First-principles data

Sb substituting for Ge (10-fold site) in HfTi3Ge2Si6 (C2) (1 in 6) was studied in DFT (r2SCAN), where its substitution energy equals 0.72 eV.